DFT results

| crystal | symmetry | system | functional | remark | result |
|---|---|---|---|---|---|
| (001) ZrSc₄O surface | C2/c, monoclinic | half a layer of Zr termination above Sc | DFT (r2SCAN) | - | surface energy σ 1.51 J/m² |
| rutile GeO₂ | - | Sb replacing Ge paired with Si replacing Ge | DFT (r2SCAN) | - | lowest energy found relative to the nearest-neighbour configuration for defects 4.41 Å apart in charge state +1 0.09 eV |
| rock salt MgO | - | interstitial Na (Naᵢ) diffusion, q = +1 | DFT (r2SCAN) | this method missed its lab check | energy barrier for migration in three dimensions 0.34 eV |
| SnBa₅Te₆ | C2/m, monoclinic | In replacing Sn, in the growth limit that most favours this defect | r2SCAN+rVV10 with HSE06 band edges | - | defect formation energy at mid-gap 0.55 eV |
| orthorhombic TiCaO₃ | - | hole self-trapping | DFT (r2SCAN) | By its imaginary polar vibration the perfect crystal would distort at 0 K, and these numbers are for the undistorted form | self-trapping energy 0.49 eV; level position above the VBM 1.44 eV; structural distortion energy ΔE_dist 0.95 eV; barrier height for site-to-site hopping 0.07 eV |
| ZrGeO4 | I41/a | (101) surface, ending in ZrO over O | DFT (r2SCAN) | - | calculated electronic band gap of the surface 4.13 eV |
| Al₂BaTe₄ | P4/nbm, tetragonal | Al interstitial | r2SCAN+rVV10 with HSE06 band edges | further charges may be stable | photoluminescence linewidth at 300 K for recombination of a conduction-band electron with the defect in charge state +2 0.40 eV |
| V₀.₅Fe₀.₅ | Im-3m, cubic | random-alloy phase | DFT (r2SCAN) | - | heat of mixing -43.7 meV per atom; interaction parameter of mixing Ω_mix -0.175 eV per shared site; spin magnetisation per atom 0.66 μB per atom; theoretical density 7.20 g/cc; relative volume deviation from Vegard's law -1.5 % |
| MgAl2TiO6 | R3 | Co on Mg's site, in the growth that favours it most | r2SCAN with HSE06 band edges | - | defect formation energy at mid-gap 0.18 eV |
| (101) CrY₂S₄ surface | Pca2₁, orthorhombic | S (out of YCrS₂) termination above S, Y (out of YS), Cr (out of CrS) and S and, on the other side, S (out of CrS) termination above S (out of YS), YCrS (out of YCrS₂) and S | DFT (r2SCAN) | - | mean surface energy γ 0.77 J/m²; mean tensile surface stress τ (in-plane average) 0.8 N/m |
| InCa₄N | Cmcm, orthorhombic | - | r2SCAN+rVV10 | - | exfoliation energy per unit area 62.4 meV/Å²; exfoliation energy 184 meV per atom; interlayer binding energy for an energetically more favourable stacking 62.8 meV/Å²; N(E_F) of the monolayer 0.53 per eV per atom; single-layer work function Φ 2.82 eV |
| ordered W₀.₅Mo₀.₅TeSe | P-6m2, hexagonal | antisite Se on the Te sublattice, in the growth limit that most favours this defect | r2SCAN+rVV10 with HSE06 band edges | Its formation energy is below zero at every Fermi level, so either the crystal takes up this defect in bulk, or a competing phase that would limit it isn't listed | defect formation energy at mid-gap -0.12 eV |
| (11-1) C₁₂H₁₆CaK₂N₁₂O₁₆ surface | C2/m, monoclinic | H termination above O | r2SCAN+rVV10 | - | outward displacement of the outermost H atoms relative to the slab centre -0.04 Å |
| beta-B2O3 | Cmc21 | interstitial Cu | r2SCAN with HSE06 band edges | further charges may be stable | number of unpaired electrons in the +2 charge state 1; number of unpaired electrons in the +1 charge state 0.00; number of unpaired electrons in the -1 charge state 0.00 |
| Cu2ZnSiSe1.5S2.5 | Pmn21 | random alloy | hybrid DFT (HSE06) | - | calculated band gap including spin-orbit coupling 2.26 eV; calculated band gap bowing parameter 0.14 eV |
| (100) ordered Cd₀.₂₅Zn₀.₇₅Se surface | P-43m, cubic | half a layer of Zn termination above 2 Se, from the bulk band edges | DFT (r2SCAN) | - | EA 4.10 eV |